{"compound": "scission of surface-bound CCHCCHCO into surface-bound CHCCHC and CO on Ru(0001)", "method": "RPBE//rev-vdW-DF2", "intrinsic activation energy of the surface step, from the adsorbed reactant [eV]": 0.68}